First-principles data

Calculations on Ge3SiO8 (Pmmm, orthorhombic) with PBEsol yield a shear modulus (Hill average) of 148.2 GPa, a Young's modulus (Hill average) of 370.1 GPa, a Poisson's ratio (Hill average) of 0.249, a longitudinal speed of sound in a polycrystal of 8.795 km/s and a transverse speed of sound in a polycrystal of 5.084 km/s. With r2SCAN, we obtain for GaAlN2 (Pmc21, orthorhombic) (-1% biaxial strain in the (001) plane) a longest distance from N to its first shell of neighbours of 1.961 Å and a strain normal to the (001) plane of 0.497 %.